Crystal, Space group, Theory, Remark, Result
Mn3Fe5, Pmm2, MEAM (force field), -, G_VRH 40.79 GPa; Hill Young's modulus EH 112.7 GPa; ν_VRH 0.381; longitudinal wave speed cL in a polycrystal 5.258 km s⁻¹; polycrystalline shear wave velocity 2.303 km s⁻¹; θD^el 338.3 K
Pd5Zn2Si, Pbam, PET-OMAD-S (machine-learned potential), -, G_VRH 58.67 GPa; Hill Young's modulus EH 157.6 GPa; ν_VRH 0.344; longitudinal wave speed cL in a polycrystal 4.873 km s⁻¹; polycrystalline shear wave velocity 2.379 km s⁻¹; θD^el 331.4 K
SrEu3Mg4Bi8, Amm2, MACE-MPA-0 (machine-learned potential), -, G_VRH 22.07 GPa; Hill Young's modulus EH 54.30 GPa; ω_max(Γ) of the simulation cell 237.3 cm-1; excess enthalpy over a mechanical mixture of I4/mmm EuMgBi2 and I4/mmm SrMgBi2 1.751 meV/atom; ν_VRH 0.230; longitudinal wave speed cL in a polycrystal 2.877 km s⁻¹
MnBe3Se4, P-43m, DFT-r2SCAN, not the ground state, G_VRH 38.01 GPa; Hill Young's modulus EH 97.09 GPa; highest spin magnetic moment among all atomic sites 4.331 μ_B; excess enthalpy over a mechanical mixture of F-43m BeSe and F-43m MnSe 52.44 meV/atom; ν_VRH 0.277; longitudinal wave speed cL in a polycrystal 5.354 km s⁻¹
Rb2CaZn2Se4, C2/m, DFT-HSE06, -, G_VRH 15.74 GPa; Hill Young's modulus EH 39.31 GPa; ν_VRH 0.249; longitudinal wave speed cL in a polycrystal 3.331 km s⁻¹; polycrystalline shear wave velocity 1.926 km s⁻¹; θD^el 208.1 K
W8Cr, I4/mmm, PET-OMat-S (machine-learned potential), -, G_VRH 134.3 GPa; Hill Young's modulus EH 348.2 GPa; single-crystal elastic constant C11 472.2 GPa; single-crystal elastic constant C12 191.9 GPa; single-crystal elastic constant C13 191.1 GPa; single-crystal elastic constant C33 473.7 GPa
K2MnI6, Fm-3m, PET-OMat-S (machine-learned potential), -, G_VRH 3.89 GPa; Hill Young's modulus EH 10.39 GPa; single-crystal elastic constant C11 13.90 GPa; single-crystal elastic constant C12 8.76 GPa; single-crystal elastic constant C44 5.15 GPa; ω_max(Γ) of the simulation cell 204.3 cm-1
Ag3AlGa2S6, P31m, DFT-r2SCAN, -, G_VRH 26.23 GPa; Hill Young's modulus EH 70.92 GPa; excess enthalpy over a mechanical mixture of P3m1 AgAlS2 and P3m1 AgGaS2 1.700 meV/atom; ν_VRH 0.352; longitudinal wave speed cL in a polycrystal 4.765 km s⁻¹; polycrystalline shear wave velocity 2.277 km s⁻¹
Ir4Ag2Rh, Cmcm, PET-OMat-S (machine-learned potential), -, G_VRH 88.12 GPa; Hill Young's modulus EH 230.8 GPa; ω_max(Γ) of the simulation cell 209.5 cm-1; excess enthalpy over a mechanical mixture of I4/mmm Ir4Rh3 and I4/mmm Ir4Ag3 106.7 meV/atom; ν_VRH 0.310; longitudinal wave speed cL in a polycrystal 4.362 km s⁻¹
aluminium sulphide (Al2S3), R-3c, DFT-HSE06, -, G_VRH 59.35 GPa; Hill Young's modulus EH 150.9 GPa; single-crystal elastic constant C11 196.4 GPa; single-crystal elastic constant C12 76.38 GPa; single-crystal elastic constant C13 61.06 GPa; single-crystal elastic constant C33 201.1 GPa
BaSrCaPbSe4, P2/m, DFT-PBEsol, -, G_VRH 26.99 GPa; Hill Young's modulus EH 68.04 GPa; excess enthalpy over a mechanical mixture of P2/m Sr2CaPbSe4 and P2/m Ba2CaPbSe4 13.52 meV/atom; ν_VRH 0.261; longitudinal wave speed cL in a polycrystal 3.899 km s⁻¹; polycrystalline shear wave velocity 2.219 km s⁻¹
Sc3Hf3MnTeSe, P-6, MACE-MPA-0 (machine-learned potential), -, G_VRH 36.80 GPa; Hill Young's modulus EH 95.41 GPa; ω_max(Γ) of the simulation cell 186.6 cm-1; excess enthalpy over a mechanical mixture of P-62m Sc3Hf3MnTe2 and P-62m Sc3Hf3MnSe2 10.43 meV/atom; ν_VRH 0.296; longitudinal wave speed cL in a polycrystal 3.903 km s⁻¹
InGa3AlP5, Imm2, PET-MAD-S 1.6 (machine-learned potential), -, G_VRH 44.90 GPa; Hill Young's modulus EH 112.6 GPa; ν_VRH 0.254; Vickers hardness HV from an empirical formula 6.780 GPa; longitudinal wave speed cL in a polycrystal 5.878 km s⁻¹; polycrystalline shear wave velocity 3.376 km s⁻¹
CsKSSe, P3m1, SevenNet-0 (machine-learned potential), -, G_VRH 6.56 GPa; Hill Young's modulus EH 17.04 GPa; single-crystal elastic constant C11 24.68 GPa; single-crystal elastic constant C12 13.97 GPa; single-crystal elastic constant C13 8.67 GPa; single-crystal elastic constant C33 18.51 GPa
In3GaTe2S2, Pm, PET-OMAD-S+D3(BJ) (machine-learned potential), -, G_VRH 15.40 GPa; Hill Young's modulus EH 40.26 GPa; ω_max(Γ) of the simulation cell 275.1 cm-1; excess enthalpy over a mechanical mixture of R3m Ga2TeS and R3m In2TeS 27.50 meV/atom; ν_VRH 0.307
Zn4Al3InN4O4, P1, MACE-MPA-0 (machine-learned potential), -, G_VRH 66.96 GPa; Hill Young's modulus EH 174.1 GPa; ω_max(Γ) of the simulation cell 729.1 cm-1; excess enthalpy over a mechanical mixture of Pca21 ZnAlNO and Pca21 ZnInNO 14.91 meV/atom; ν_VRH 0.300; longitudinal wave speed cL in a polycrystal 6.864 km s⁻¹
Ba7GaBi2O2, I4/mmm, SevenNet-0 (machine-learned potential), -, G_VRH 10.82 GPa; Hill Young's modulus EH 29.31 GPa; single-crystal elastic constant C11 50.44 GPa; single-crystal elastic constant C12 31.74 GPa; single-crystal elastic constant C13 27.53 GPa; single-crystal elastic constant C33 35.49 GPa
Nb4InB2P, P-6m2, PET-OMAD-S (machine-learned potential), -, G_VRH 95.14 GPa; Hill Young's modulus EH 237.5 GPa; single-crystal elastic constant C11 261.7 GPa; single-crystal elastic constant C12 95.76 GPa; single-crystal elastic constant C13 107.8 GPa; single-crystal elastic constant C33 269.8 GPa
HfZr3Ta4Nb4, Cm, PET-OMat-S (machine-learned potential), -, G_VRH 32.73 GPa; Hill Young's modulus EH 90.91 GPa; ω_max(Γ) of the simulation cell 192.6 cm-1; excess enthalpy over a mechanical mixture of P3m1 HfTaNb and P3m1 ZrTaNb 0.124 meV/atom; ν_VRH 0.389; longitudinal wave speed cL in a polycrystal 4.062 km s⁻¹
Mg2MnIBr5, Cm, rVV10, -, G_VRH 10.74 GPa; Hill Young's modulus EH 27.62 GPa; ω_max(Γ) of the simulation cell 257.6 cm-1; highest spin magnetic moment among all atomic sites 4.494 μ_B; excess enthalpy over a mechanical mixture of P-31m Mg2MnI6 and P-31m Mg2MnBr6 7.099 meV/atom; ν_VRH 0.286
SrBi2HfSO5, P1, MACE-MPA-0 (machine-learned potential), -, G_VRH 20.86 GPa; Hill Young's modulus EH 55.11 GPa; ω_max(Γ) of the simulation cell 583.5 cm-1; ν_VRH 0.321; longitudinal wave speed cL in a polycrystal 3.312 km s⁻¹; polycrystalline shear wave velocity 1.701 km s⁻¹
La4Se3S, Pm-3m, PET-OMat-S (machine-learned potential), -, G_VRH 25.53 GPa; Hill Young's modulus EH 67.99 GPa; ω_max(Γ) of the simulation cell 201.1 cm-1; excess enthalpy over a mechanical mixture of Fm-3m LaS and Fm-3m LaSe 14.27 meV/atom; ν_VRH 0.332; longitudinal wave speed cL in a polycrystal 4.051 km s⁻¹
Hf2Ti2SSe7, P3m1, rVV10, -, G_VRH 23.19 GPa; Hill Young's modulus EH 57.57 GPa; single-crystal elastic constant C11 111.4 GPa; single-crystal elastic constant C12 25.23 GPa; single-crystal elastic constant C13 14.05 GPa; single-crystal elastic constant C33 42.82 GPa
LiMgCl2Br, P21/m, PET-OMat-S (machine-learned potential), -, G_VRH 10.73 GPa; Hill Young's modulus EH 26.44 GPa; ν_VRH 0.232; longitudinal wave speed cL in a polycrystal 3.443 km s⁻¹; polycrystalline shear wave velocity 2.033 km s⁻¹; θD^el 234.8 K
LaCo2SiN, Cmcm, MACE-MPA-0 (machine-learned potential), -, G_VRH 63.70 GPa; Hill Young's modulus EH 164.4 GPa; ω_max(Γ) of the simulation cell 559.8 cm-1; ν_VRH 0.290; longitudinal wave speed cL in a polycrystal 5.448 km s⁻¹; polycrystalline shear wave velocity 2.961 km s⁻¹
V4WSn, Cmmm, PET-MAD-S 1.6 (machine-learned potential), -, G_VRH 73.21 GPa; Hill Young's modulus EH 194.9 GPa; ω_max(Γ) of the simulation cell 304.8 cm-1; excess enthalpy over a mechanical mixture of Cmmm V5Sn and Cmmm W5Sn 37.23 meV/atom; ν_VRH 0.331; longitudinal wave speed cL in a polycrystal 5.571 km s⁻¹
Nb8Ru, I4/mmm, PET-OMat-S (machine-learned potential), -, G_VRH 37.60 GPa; Hill Young's modulus EH 105.7 GPa; single-crystal elastic constant C11 276.8 GPa; single-crystal elastic constant C12 139.8 GPa; single-crystal elastic constant C13 142.7 GPa; single-crystal elastic constant C33 277.9 GPa
CuIrS2, P21/m, DFT-PBEsol, -, G_VRH 30.88 GPa; Hill Young's modulus EH 85.54 GPa; ν_VRH 0.385; longitudinal wave speed cL in a polycrystal 4.724 km s⁻¹; polycrystalline shear wave velocity 2.043 km s⁻¹; θD^el 262.4 K
CrCo3, Pm-3m, MEAM (force field), -, G_VRH 76.20 GPa; Hill Young's modulus EH 203.3 GPa; single-crystal elastic constant C11 284.3 GPa; single-crystal elastic constant C12 163.8 GPa; single-crystal elastic constant C44 89.17 GPa; ν_VRH 0.334
CdHg4SSe4, I-4m2, PET-OMat-S (machine-learned potential), -, G_VRH 14.96 GPa; Hill Young's modulus EH 40.22 GPa; single-crystal elastic constant C11 69.08 GPa; single-crystal elastic constant C12 23.28 GPa; single-crystal elastic constant C13 37.65 GPa; single-crystal elastic constant C33 53.31 GPa
CsLi5Bi2, P3m1, PET-MAD-S 1.6+D3(BJ) (machine-learned potential), -, G_VRH 11.96 GPa; Hill Young's modulus EH 29.18 GPa; single-crystal elastic constant C11 49.22 GPa; single-crystal elastic constant C12 8.97 GPa; single-crystal elastic constant C13 0.78 GPa; single-crystal elastic constant C33 39.30 GPa
Sb2TeSe4, C2/m, SevenNet-l3i5+D3(BJ) (machine-learned potential), -, G_VRH 8.32 GPa; Hill Young's modulus EH 20.53 GPa; ω_max(Γ) of the simulation cell 225.5 cm-1; ν_VRH 0.234